With DD-PBE0, we obtain for N_O in a-InGaZnO4 (oxygen site, original nearest neighbors: Zn 1.91 Å, In 2.09 Å, In 2.18 Å, In 2.27 Å) (remark: a learned potential made the glass; not checked against measurements, and a related check on crystals missed; one site in one model) a reaction energy for filling the oxygen vacancy with ½N2 (charge state 0 → -1, Fermi level at the CBM, negative if favorable) of -0.25 eV and a reaction energy for filling the oxygen vacancy with ½N2 (charge state +2 → -1, Fermi level at the CBM, negative if favorable) of -2.37 eV.